Computed values

compound & symmetry & case & functional & remark & net magnetic moment [μB per atom] \\
\hline
K3Co2Nb3O12 & P-62m & - & DFT-r2SCAN & - & 0.0 \\
TaMn3Zn4 & Cmmm & (100)-plane biaxial strain: +1.5%, cell clamped out of plane & DFT-PBEsol & - & 1.0 \\
TiV2NbO8 & Cmmm & - & r2SCAN+D3(BJ) & - & 0.2 \\
MgNiO2 & R-3m & biaxially strained by -1.2% in the (0001) plane & DFT-PBEsol & - & 0.0 \\
CoPdNi2 & C2/m & +2% uniaxial strain along [100], other dimensions held & DFT-PBE & - & 0.9 \\
Pd4VSi & Pmmn & - & WC & not the ground state & 0.3 \\
Hf2VSe6 & - & ultrathin sheet & DFT-PBE & - & 0.1 \\
AgCoFeF6 & P42nm & - & DFT-r2SCAN & - & 0.2 \\
Ni2Ti2N3F3 & R3 & -1% biaxial strain in the (0001) plane & DFT-PBE & - & 0.4 \\
Fe4STe3 & Pmm2 & - & BLYP & doubtful: it relaxed to a cell whose proportions differ from the given one's by over 8% & 1.3 \\
TiV2 & Fd-3m & fixed HfV2 cell & DFT (LDA) & - & 0.0 \\
Co2Au3In3 & P3m1 & +3% axial strain along [0001] at fixed cross-section & rVV10 & - & 0.4 \\